First-principles data

## titanium monocarbide (Fm-3m), vacancy-assisted Cd migration, on C's site, paired with a vacancy of C
DFT-r2SCAN results
μ(Cd) in the lowest-energy state: 0 μB
ΔV_rel (ground state): 17.5 Å³
minimum Cd-Ti distance in the ground state: 2.45 Å
minimum Cd-C distance in the ground state: 3.04 Å